Calculated properties

intermetallic Y$_6$Co$_2$Zn (Immm) by r²SCAN (remark: metallic, and in good metals electrons carry most of the heat) => Pugh's ductility index (B/G) 1.91, longitudinal speed of sound 4.09 km/s, transverse elastic wave velocity v$_t$ 2.27 km/s, mean sound speed 2.53 km/s, Debye temperature 258 K, minimum lattice thermal conductivity 0.56 W/m-K